Simulation summary

When ordered Cs2CaTe1.5S0.5 in Cm, no. 8 is calculated with DFT-r2SCAN, the unit cell dimension a is 16.75 Å, the b is 7.591 Å, the c-axis length is 8.302 Å, the ρ is 3.594 g/cc, the average nearest-neighbor distance ⟨d_NN⟩ is 3.191 Å and the β (conventional cell) is 116.0 degrees.